First-principles data

1. ligand-exchange equilibrium [Hg(C3H4N2)(H2O)5]²⁺ + C3H4N2 ⇌ [Hg(C3H4N2)2(H2O)3]²⁺ + 2 H2O in water, ligand, in any protonation state: imidazole: ωB97M-V/SMD//B3LYP-D4 with 12 explicit outer waters (remark: this method missed its lab check; the method's mean absolute error on like measurements is 2.5 log units) log10 of the association constant at 25 °C 9.0, standard Gibbs free energy of reaction at 25 °C -51.3 kJ mol⁻¹
2. glassy Zn2SiO4, reaction Si-O + NH3 → Si-NH2 + H-O of one molecule with one Si-O bond, local environment of one typical 1.63 Å bond: 4 O around the attacked Si, 1 Si and 2 Zn around the leaving O, whose remaining bonds make 124° and 129° with that bond: r2SCAN+rVV10 (remark: barely checked against measurements; a learned potential made the glass; other bonds change too; probably about 0.2 eV too low, to judge by coupled cluster on molecules; the search is unsure in glasses with a metal; the attacked bond doesn't fully break; counted from a lower form of the glass) ETS (vs. free gas + empty glass) 1.85 eV
3. In-Ga-Zn oxide (amorphous, 2:3:1 metal atomic ratio), O atom (bonded to 2 Ga and 2 Zn; to 1 In, 2 Ga and 1 Zn without the defect; 3.40 Å from the defect) at an O vacancy (charge 0; the missing O was bonded to 2 In, 1 Ga and 1 Zn; nearest metals In at 1.9 Å, Ga at 2.2 Å, Zn at 2.4 Å, In at 2.8 Å and Ga at 3.5 Å): HSE06 on r2SCAN geometries (remark: such values missed their lab check; a learned potential made the glass) ¹⁷O NMR quadrupolar coupling parameter C_Q 3.99 MHz
4. tin-doped cubic BN (space group F-43m), 3.12% B-site substitution, 2.7×10²¹ cm⁻³, periodic charge-neutral doping, pristine r2SCAN lattice constants, SOC not included: r2SCAN (remark: not checked against measurements) Fermi energy referenced to the CBM (RBA, dopant-free host, same electron density) 0.741 eV, g(EF) of the undoped host in the rigid-band model at equal electron concentration 5.8e+21 per eV per cm³
5. reaction Rh(C2H4)2(Cp)* → Rh(C2H4)2* + (Cp)* on Rh(111) precovered with 5.1 H per nm², lateral cell area: 1.57 nm²: optB88-vdW//rev-vdW-DF2 (remark: the same calculation in rev-vdW-DF2 missed its lab check on clean surfaces' barriers; the path may rise further; any barrier to entering the layer is left out; only an estimate, as no saddle converged) transition-state energy relative to the gas-phase reactant -0.64 eV
6. intermediate in the aqueous cleavage of the Si-H bond of Si(OSiH3)(SiH3)2-H (a cluster model of silicon's native oxide) by F⁻ with NH4⁺, 3 further explicit waters, etchant at 1 mol/L, its parts already together, associative path; at this point: adduct: ωB97M-V/SMD//B3LYP-D4 Si-H Wiberg bond order (bond to the leaving group) 0.89, IAO charge on the central Si atom 0.74 e, intrinsic atomic orbital (IAO) charge of the departing hydrogen -0.17 e, Si-F Wiberg bond order (new bond) 0.34
7. amorphous In-Zn oxide (In:Zn = 1:3), O atom (bonded to 2 In and 2 Zn; 2.68 Å from the defect) at an O vacancy holding one H (charge +1; as H on metal; the missing O was bonded to 1 In and 3 Zn; nearest metals Zn at 1.8 Å, In at 2.1 Å, Zn at 2.5 Å, Zn at 2.6 Å and Zn at 2.9 Å): HSE06 on r2SCAN geometries (remark: such values missed their lab check; a learned potential made the glass) ¹⁷O NMR quadrupolar coupling parameter C_Q 4.17 MHz
8. dissociation of adsorbed SiH4 into adsorbed SiH3 and H on Cl-precovered Ru(0001) (6.9 Cl atoms per nm²), lateral cell area: 1.02 nm²: harmonic transition-state theory on RPBE//rev-vdW-DF2 base-10 logarithm of the per-site reverse rate constant in s⁻¹ at 300 °C and unit coverages 9.8
9. gas-phase oxygen transfer Cu(acac) + N2O → CuO(acac) + N2, acac: acetylacetonate: PBE0-D3(BJ)//ωB97X-D3(BJ) (remark: the same calculation in ωB97M-V missed its lab check on activation energies; a far lower saddle may exist) enthalpy of the transition state at 298 K relative to the separated reactants for step 2 of 2 on the triplet pathway 77.4 kJ mol⁻¹
10. GaF3 in the amorphous phase, ligand transfer F* + SiCl2(CH3)2 → Cl* + SiFCl(CH3)2, which hands Cl to a top Ga atom (originally bonded to 5 F), A = 1.39 nm² per surface cell: rev-vdW-DF2//r2SCAN+rVV10 (remark: not checked against measurements; one site of one small amorphous model) ΔE of the deepest bound state found vs. the separated reactants -1.26 eV, ΔE_rxn from the most strongly bound state found to the separated products 0.45 eV
11. amorphous Ga-Zn oxide (Ga:Zn = 1:1), O atom (bonded to 4 Zn; 3.13 Å from the defect) at an O vacancy holding two H (charge 0; as two H on metals; the missing O was bonded to 2 Ga and 1 Zn; nearest metals Ga at 1.8 Å, Zn at 2.0 Å, Zn at 3.0 Å, Zn at 3.1 Å and Ga at 3.2 Å): LAK on r2SCAN geometries (remark: such values missed their lab check; a learned potential made the glass; includes a lasting rearrangement of the glass) ¹⁷O NMR quadrupolar coupling parameter C_Q -2.38 MHz
12. otherwise H-terminated InN(0001), reaction SiH2(g) + NH2* → NH(SiH3)* (insertion in a surface bond) at a surface In atom, 3/4 ML H, with an H-terminated In neighbour, 1.30 nm² supercell: rev-vdW-DF2//r2SCAN+rVV10 (remark: not checked against measurements; a higher saddle may lie on the way; the surface rearranged as it relaxed) activation barrier from the adsorbed state 3.15 eV, activation energy of the reverse reaction 2.39 eV
13. cubic iridium in #225, isolated [111] wire in vacuum, 1.52 nm in diameter,, 85 atoms per period: PBEsol on rescaled r2SCAN geometries (remark: not checked against measurements) per-atom excess energy E_exc vs. bulk (0 K) 0.797 eV atom⁻¹, surface excess energy based on nominal area at 0 K 3.44 J/m²
14. SnSSe-on-SnSe2 bilayer, AbC BcA stacked, with the SnSSe layer ordered S-Sn-Se upward, site order bottom to top, uppercase = anion, coherently strained layers: HSE06 on r2SCAN+rVV10 geometries (remark: not checked against measurements) VBM with respect to the top-side vacuum level (at 0.24 of the way from Γ to M) -6.143 eV, proportion of the valence-band-edge state localised in layer 1 from the bottom 100 %, proportion of the valence-band-edge state localised in layer 2 from the bottom 0.00 %, conduction band edge at M with respect to the vacuum level above the slab -5.053 eV, layer 1 character of the conduction-band minimum (bottom layer = 1) 25 %, layer 2 character of the conduction-band minimum (bottom layer = 1) 75 %
15. cubic potassium tantalate in #221, cubic perovskite, uniaxial tension along [111], lateral stresses relaxed: r2SCAN (remark: run without spin, though a magnetic state lies lower at the highest stress; past the first instability in r2SCAN) tensile stress (true) at 45% extension 76.2 GPa, tensile stress (true) at 47.5% extension 76.7 GPa, tensile stress (true) at 50% extension 76.9 GPa, tensile stress (true) at 52.5% extension 76.6 GPa, tensile stress (true) at 55% extension 75.8 GPa, tensile stress (true) at 57.5% extension 75.2 GPa
16. hydroxylated α-Al2O3(0001), with 15.3 bridging OH per nm², reaction O-H* + Al2Me6 → O-Al2Me5* + CH4 (first ligand exchange), lateral cell size 1.37 nm²: HSE06-D3(BJ)//r2SCAN+rVV10 computed HOMO–LUMO gap of the thin slab before reaction (including surface states) 5.60 eV, energy of the slab's highest occupied state with respect to vacuum prior to reaction -6.36 eV, vacuum-aligned lowest empty level of the slab before the surface reaction -0.76 eV, computed electronic gap of the thin slab model with its surface states following the reaction and release of any volatile product 5.59 eV, position of the slab's highest filled level on the vacuum scale following the reaction and release of any volatile product -6.87 eV, post-reaction slab LUMO (vs. vacuum, any volatile product removed) -1.28 eV
17. the gas-phase abstraction Al(CH3CH(CH3)O)(CH3)2 + H → Al(CH3C(CH3)O)(CH3)2 + H2: transition-state theory with Eckart tunneling on ωB97M-V//ωB97X-D3(BJ) base-10 logarithm of the limiting high-pressure rate constant k∞ in cm³ molecule⁻¹ s⁻¹ at 100 °C -14.6, base-10 logarithm of the limiting high-pressure rate constant k∞ in cm³ molecule⁻¹ s⁻¹ at 200 °C -13.9, base-10 logarithm of the limiting high-pressure rate constant k∞ in cm³ molecule⁻¹ s⁻¹ at 300 °C -13.4, base-10 logarithm of the limiting high-pressure rate constant k∞ in cm³ molecule⁻¹ s⁻¹ at 400 °C -13.1
18. low-cristobalite SiO2 (101) facet terminated by single silanols at 4.9/nm², C atom (in a molecule with no bond to the surface; bonded to 3 H and C; one of 6 alike) of intact adsorbed W(NtBu)2(NMe2)2, coverage 0.61 × 10¹⁴ cm⁻²: PBEsol ΔSCF on r2SCAN+rVV10 geometries (remark: not checked against measurements) core-level C 1s binding-energy shift (relative to C bonded to 3 H and C in gaseous W(NtBu)2(NMe2)2) 0.24 eV
19. GaAlAs2 (space group P-4m2) in which C replaces 1.56% of the As atoms (3.4×10²⁰ cm⁻³), chemically ordered alloy, periodic neutral impurities, r2SCAN lattice of the undoped host, spin-orbit coupling neglected: LAK on r2SCAN geometries (remark: not checked against measurements) shift of the valence band maximum on doping, referenced to the host atomic cores 0.028 eV, band-unfolding weight of the VBM state 99 %, percentage contribution of carbon to the valence band maximum (VBM) 1.0 %, energy shift of the bottom of the conduction band on doping, with the cores of the host atoms lined up 0.003 eV, retained spectral weight at the conduction band minimum (CBM) 98 %, C share of the CB edge 1.1 %
20. Pt/Al(111) (single adatom, 1.5% biaxial tensile strain): PBEsol (remark: the same calculation in r2SCAN+rVV10 missed its lab check on metal adatoms; the adatom is metastable, as it's lower once it enters or rearranges the surface) adsorption energy relative to the free atom (negative = bound) -6.820 eV
21. Ce-doped polar orthorhombic Hf0.5Zr0.5O2 (Pca2₁) with Ce on 6.25% of cation sites, (001) epitaxial film, biaxial strain of +3%, alloy modelled by one Hf15Zr15Ce2O64 SQS, spatially uniform switching via a tetragonal structure: r2SCAN+rVV10 (remark: not checked against measurements; the path passes a structure below both polar states; the tetragonal structure is no minimum here, so the path may pass by others) ΔEsw (switching barrier) 36.0 meV per formula unit
22. initially clean InP(110) after adsorption of 10.9 Br atoms per nm², A = 1.47 nm² per surface cell: rev-vdW-DF2//r2SCAN+rVV10 (remark: a rebuilt layer, which a real surface needn't reach; r2SCAN+rVV10 missed its lab check on level shifts) shift of the vacuum level from the unmodified surface, relative to the potential deep in the slab 1.24 eV
23. glassy Zr2Al2O7, one Kr atom, at the TS, bottleneck of one cell, d(center–nearest atom) = 0.89 Å in the unperturbed host, guest–host d_min = 2.59 Å for Kr···O: r2SCAN+rVV10 (remark: a learned potential made the glass; bonds of the glass change; the gas only turns or shifts at the saddle; a lower path may be missing) Bader charge on Kr 0.02 e, largest single-atom displacement of the glass network 1.79 angstrom, energy cost of deforming the glass 4.55 eV, deformation energy E_def remaining after guest removal 1.14 eV
24. SiI3OCH3 on the Si-terminated (10-12) surface of NbSi2 precovered with 11.7 O/nm², lateral cell area: 1.53 nm²: RPBE//rev-vdW-DF2 (remark: the same calculation in rev-vdW-DF2 missed its lab check on clean surfaces; the surface itself rearranges; the layer has a lower arrangement that the search missed; may include a further rebuilding of the surface) E_ads (negative if bound) 0.34 eV